DFT results

[ωB97X-D3(BJ)] vapor-phase abstraction reaction of NiCl2 with hydrogen atoms producing NiCl and HCl: bond length r(Ni–Cl) (reactant 1, reacting bond) = 2.07 Å, Mayer bond order (MBO) of the reactive Ni–Cl bond in the first reactant = 1.15, Hirshfeld charge q_Ni in reactant 1 = 0.41 e
[harmonic transition-state theory on optB88-vdW//rev-vdW-DF2] loss of one H atom from adsorbed SiH3CH3 to the Ru(0001) surface, leaving SiH2CH3* and H* (remark: the same calculation in rev-vdW-DF2 missed its lab check on barriers; a bond is so stretched that an adsorbate may be little more than its pieces; it probably has a faster way to split; no saddle was found on the path; a reactant or product has no intact minimum): lg(k_rev/s⁻¹) at 300 °C, site-normalised, unit coverages = 5.1
[r2SCAN-D4//ωB97X-D3(BJ)] gas-phase dissociative ionization e⁻ + TiCpMe3 → TiCpMe2⁺ + CH3 + 2 e⁻ (remark: not checked against measurements): thermodynamic threshold energy at 0 K = 8.83 eV
[DFT (r2SCAN)] 4H-silicon carbide, nitrogen-nitrogen pair (N_i–N_i), 4H polytype, charge 0, C1 symmetry, atom: the defect's N with the shorter distance to its nearest C, with 1 C and 2 Si as neighbours: Einstein wavenumber ν̃_E in the stiffest direction with the remaining atoms held fixed = 1181 cm⁻¹, second-highest vibrational wavenumber from the single-atom partial Hessian (all other atoms frozen) = 805 cm⁻¹, Einstein-oscillator wavenumber ν̃_E for one atom vibrating along its axis of smallest force constant in an otherwise rigid lattice = 342 cm⁻¹